{"compound": "Pb2SeTe(100)", "space_group": "Pmmn", "system": "thickness t = 17.7 Å", "method": "HSE", "average nearest-neighbor distance [Å]": 2.947, "height difference between the highest and lowest nuclei in the film [Å]": 16.10, "shortest interatomic distance [Å]": 2.854}
{"compound": "Ru3RhAl4(100)", "space_group": "I4/mmm", "system": "thickness t = 8.4 Å", "method": "r²SCAN", "average nearest-neighbor distance [Å]": 2.559, "height difference between the highest and lowest nuclei in the film [Å]": 6.319, "shortest interatomic distance [Å]": 2.547}
{"compound": "SrMg2Ag", "system": "(001)-oriented film, about 13 Å thick, with lithium in place of the outermost magnesium", "method": "GGA-PBEsol", "average nearest-neighbor distance [Å]": 2.916, "thickness between the outermost atoms [Å]": 11.49, "nearest-neighbour separation between a substitutional atom and the host film [Å]": 2.794}
{"compound": "RhPt5", "system": "(100) film, about 10 Å thick, with Ir for the outermost Pt", "method": "GGA-PBEsol", "average nearest-neighbor distance [Å]": 2.658, "thickness between the outermost atoms [Å]": 7.705, "nearest-neighbour separation between a substitutional atom and the host film [Å]": 2.605}
{"compound": "Au4Al(001)", "space_group": "I4/m", "system": "thickness t = 9.5 Å", "method": "r²SCAN", "average nearest-neighbor distance [Å]": 2.562, "height difference between the highest and lowest nuclei in the film [Å]": 7.480, "shortest interatomic distance [Å]": 2.530}
{"compound": "Pb3S2Br2(110)", "space_group": "C2/m", "system": "thickness t = 8.0 Å", "method": "HSE", "average nearest-neighbor distance [Å]": 2.733, "height difference between the highest and lowest nuclei in the film [Å]": 6.617, "shortest interatomic distance [Å]": 2.632}
{"compound": "Cu2CdSiS2Te2(110)", "space_group": "Fmm2", "system": "thickness t = 5.8 Å", "method": "r²SCAN", "average nearest-neighbor distance [Å]": 2.311, "height difference between the highest and lowest nuclei in the film [Å]": 6.487, "shortest interatomic distance [Å]": 2.069}
{"compound": "BaPt2Zn4", "system": "(100)-oriented film, thickness t ≈ 8 Å (ordered-cell indices), Cd substitution at the outermost Zn sites", "method": "GGA-PBEsol", "average nearest-neighbor distance [Å]": 2.617, "thickness between the outermost atoms [Å]": 8.581, "nearest-neighbour separation between a substitutional atom and the host film [Å]": 2.668}
{"compound": "Zr2ZnC", "system": "(001)-oriented film, thickness t ≈ 9 Å (ordered-cell indices), Li substitution at the outermost Zn sites", "method": "GGA-PBEsol", "average nearest-neighbor distance [Å]": 2.370, "thickness between the outermost atoms [Å]": 7.726, "nearest-neighbour separation between a substitutional atom and the host film [Å]": 3.006}
{"compound": "Sc3TeSe", "space_group": "P21/m", "system": "(010) surface, 3.9 Å film", "method": "r²SCAN", "average nearest-neighbor distance [Å]": 2.805, "height difference between the highest and lowest nuclei in the film [Å]": 3.321, "shortest interatomic distance [Å]": 2.666}
{"compound": "Pd3Ni", "system": "(0001)-oriented film, about 9 Å thick, with zinc in place of the outermost palladium", "method": "GGA-PBEsol", "average nearest-neighbor distance [Å]": 2.566, "thickness between the outermost atoms [Å]": 6.374, "nearest-neighbour separation between a substitutional atom and the host film [Å]": 2.577}
{"compound": "InAlSe2(100)", "space_group": "P-1", "system": "thickness t = 14.8 Å", "method": "GGA-PBEsol", "average nearest-neighbor distance [Å]": 2.522, "height difference between the highest and lowest nuclei in the film [Å]": 13.48, "shortest interatomic distance [Å]": 2.265}
{"compound": "GaP (gallium phosphide)", "space_group": "P42/mnm", "system": "(001) facet, thickness t = 7.7 Å", "method": "HSE", "average nearest-neighbor distance [Å]": 2.311, "height difference between the highest and lowest nuclei in the film [Å]": 6.143, "shortest interatomic distance [Å]": 2.294}
{"compound": "Ti6IrCo(100)", "space_group": "I4/mmm", "system": "thickness t = 8.5 Å", "method": "r²SCAN", "remark": "doubtful", "average nearest-neighbor distance [Å]": 2.598, "height difference between the highest and lowest nuclei in the film [Å]": 6.436, "shortest interatomic distance [Å]": 2.513}
{"compound": "Ti2MoAl(110)", "space_group": "P4/mmm", "system": "thickness t = 13.7 Å", "method": "r²SCAN", "average nearest-neighbor distance [Å]": 2.689, "height difference between the highest and lowest nuclei in the film [Å]": 11.69, "shortest interatomic distance [Å]": 2.613}
{"compound": "ZrNi2Si(10-10)", "space_group": "P63/mmc", "system": "thickness t = 10.2 Å", "method": "r²SCAN", "average nearest-neighbor distance [Å]": 2.396, "height difference between the highest and lowest nuclei in the film [Å]": 8.830, "shortest interatomic distance [Å]": 2.321}
{"compound": "BaIn2Ir4Sn4", "space_group": "I-42m", "system": "(001) surface, 9.6 Å film", "method": "r²SCAN", "average nearest-neighbor distance [Å]": 2.678, "height difference between the highest and lowest nuclei in the film [Å]": 8.713, "shortest interatomic distance [Å]": 2.548}
{"compound": "hcp aluminum(10-11)", "space_group": "P63/mmc", "system": "thickness t = 10.9 Å", "method": "r²SCAN", "average nearest-neighbor distance [Å]": 2.814, "height difference between the highest and lowest nuclei in the film [Å]": 8.973, "shortest interatomic distance [Å]": 2.809}
{"compound": "ZrAg4", "space_group": "Immm", "system": "(001) surface, 14.5 Å film", "method": "r²SCAN", "average nearest-neighbor distance [Å]": 2.866, "height difference between the highest and lowest nuclei in the film [Å]": 13.11, "shortest interatomic distance [Å]": 2.850}
{"compound": "Pd4Sn", "space_group": "Fdd2", "system": "(100) surface, 9.6 Å film", "method": "r²SCAN", "average nearest-neighbor distance [Å]": 2.706, "height difference between the highest and lowest nuclei in the film [Å]": 7.120, "shortest interatomic distance [Å]": 2.682}
{"compound": "AuAg3In8", "space_group": "Pm-3m", "system": "(111) surface, 3.8 Å film", "method": "r²SCAN", "average nearest-neighbor distance [Å]": 2.786, "height difference between the highest and lowest nuclei in the film [Å]": 1.486, "shortest interatomic distance [Å]": 2.785}
{"compound": "CuAu5Sn4", "system": "(110)-oriented film, about 12 Å thick, with indium in place of the outermost tin", "method": "GGA-PBEsol", "average nearest-neighbor distance [Å]": 2.686, "thickness between the outermost atoms [Å]": 10.24, "nearest-neighbour separation between a substitutional atom and the host film [Å]": 2.775}
{"compound": "La2Sc4Ge3O2", "space_group": "I4/mmm", "system": "(101) surface, 4.2 Å film", "method": "r²SCAN", "average nearest-neighbor distance [Å]": 2.369, "height difference between the highest and lowest nuclei in the film [Å]": 3.354, "shortest interatomic distance [Å]": 2.071}
{"compound": "TaSn3S2Se6", "space_group": "P2/m", "system": "nanosheet, 2-layer", "method": "r2SCAN+D3(BJ)", "average nearest-neighbor distance [Å]": 2.596, "thickness between the outermost atoms [Å]": 9.471, "mean layer spacing [Å]": 6.161}